Simulation summary

| formula | space group | system | method | remark | result |
|---|---|---|---|---|---|
| ordered InP0.5Sb0.5 | No. 160 | under 2 GPa pressure | MACE-MPA-0 (machine-learned potential) | - | volume per atom 30.0 Å3/atom |
| PbSiCSn | No. 156 | - | rev-vdW-DF2 | - | lattice constant a 3.308 Å; unit-cell parameter c 17.70 Å; mass density 7.247 g/cc; avg. NN distance rNN 2.386 Å; shortest Si–neighbor distance in the first coordination shell 1.834 Å; longest Si bond length in the first coordination shell 1.994 Å |
| BaSrTi2O6 | No. 160 | -0.75% equibiaxial strain in (0001) | PET-OMAD-S (machine-learned potential) | - | strain energy per atom 1.522 meV atom⁻¹; mean in-plane stress σ∥ (positive = tensile) -2.644 GPa |
| Ta5N6 | No. 193 | +2% equibiaxial strain in (0001) | PET-MAD-S 1.6 (machine-learned potential) | - | strain energy per atom 12.99 meV atom⁻¹; mean in-plane stress σ∥ (positive = tensile) 9.120 GPa |
| TiMoN | Cmmm | - | GGA-PBE | - | volume per atom 12.3 Å3/atom |
| Sn3GeSi2N8 | No. 44 | (010) plane strained biaxially by -2.4%, remaining dimensions unchanged | GGA-PBEsol | - | me* 0.23 m_0 |
| ordered Si0.5Ge0.5 | No. 156 | under 3 GPa pressure | PET-OMAD-S (machine-learned potential) | - | volume per atom 20.5 Å3/atom |
| LiSiNO | Pca21 | -3.6% uniaxial strain along [010] | PBE+D3 | - | mh* (harmonic average over directions) 2.295 m_0 |
| Y6ScGaN8 | No. 12 | ε_[010] = -1.5%, uniaxial | PET-OMat-S+D3(BJ) (machine-learned potential) | - | volume per atom 13.3 Å3/atom |
| ordered Sn0.5Ge0.1Si0.4 | No. 44 | - | LDA | without LO-TO splitting | ω_max(Γ) 378 cm^-1 |
| NaZn2Ge2 | I4/mmm | - | WC | - | density of states within about 0.2 eV of the Fermi energy 0.195 states/eV per atom |
| Zn4S3O | No. 156 | - | PBE+D3(BJ) | - | calculated VBM–CBM gap 0.95 eV |